1. rhombohedral Mg₃CdSe₂Te₂ (R3m): HSE calculated band-gap energy 2.1 eV
2. tetragonal Mg₂CdZnS₄ (I4̄2m): HSE calculated band-gap energy 3.5 eV
3. orthorhombic ZrSe₅ (Cmcm), -0.8% uniaxial strain along [001]: DFT-LDA calculated band-gap energy 0.0 eV
4. tetragonal Ni₂CuGa (P4/mmm), +6.75% shear strain between [110] and [001]: HSEsol calculated band-gap energy 0.0 eV